r2SCAN + spin-orbit coupling run on B4C in Cm, holes finished: peak thermoelectric power factor per relaxation time at 300 K for a thermopower magnitude of 100 μV/K or more = 3.7 ×10¹⁰ W/(m K² s)
r2SCAN + spin-orbit coupling run on YCuO3 (yttrium copper oxide) in No. 57, conduction-band electrons (remark: The undoped crystal's own electrons and holes change the coefficient by 10 μV/K or more up to 10¹⁸ per cm³ at 900 K, and the second set's often at heavier doping and lower temperature too. Those values hang on the gap, and on giving electrons and holes the same relaxation time. r2SCAN usually makes a gap too narrow. HSE06 gives these bands a gap of 2.53 eV) finished: maximum S²σ/τ at 300 K = 25 ×10¹⁰ W/(m K² s), maximum S²σ/τ at 600 K = 47 ×10¹⁰ W/(m K² s), maximum S²σ/τ at 900 K = 55 ×10¹⁰ W/(m K² s)